{"compound": "schiavinatoite (NbBO₄)", "method": "an independent-particle absorption spectrum (r²SCAN, shifted to HSE06's gap)", "remark": "by direct transitions alone, 0.21 eV above the indirect gap", "E(α = 1 μm⁻¹) [eV]": 4.45}
{"compound": "tetragonal K₄SeS", "space_group": "P4/mmm", "system": "gap: G0W0, wavelength: 589, thickness: 500", "method": "r²SCAN with independent particles and G0W0's gap, where absorption reaches 1 per μm", "E(α = 1 μm⁻¹) [eV]": 4.35}
{"compound": "rhombohedral Ge₂TeSe", "space_group": "R3m", "method": "an independent-particle absorption spectrum (r²SCAN, shifted to HSE06's gap)", "remark": "by direct transitions alone, 0.08 eV above the indirect gap", "E(α = 1 μm⁻¹) [eV]": 0.93}
{"compound": "rhombohedral Cs₄BeAs₂", "space_group": "R3̄m", "method": "an independent-particle absorption spectrum (r²SCAN, shifted to HSE06's gap)", "remark": "by direct transitions alone, 0.63 eV above the indirect gap", "E(α = 1 μm⁻¹) [eV]": 2.13}
{"compound": "Cs3Sn2Br9", "space_group": "P3m1", "method": "r²SCAN+rVV10 with independent particles and HSE06's gap, where absorption reaches 1 per μm", "remark": "by direct transitions alone, 0.16 eV above the indirect gap", "E(α = 1 μm⁻¹) [eV]": 1.37}
{"compound": "orthorhombic KTaMoO₆", "space_group": "Cmm2", "system": "gap: G0W0, wavelength: 285, thickness: 500", "method": "r²SCAN with independent particles and G0W0's gap, where absorption reaches 1 per μm", "remark": "0.87 eV above the gap", "E(α = 1 μm⁻¹) [eV]": 3.94}
{"compound": "CsSiI3", "space_group": "R3m", "method": "r²SCAN+rVV10 with independent particles and HSE06's gap, where absorption reaches 1 per μm", "E(α = 1 μm⁻¹) [eV]": 0.79}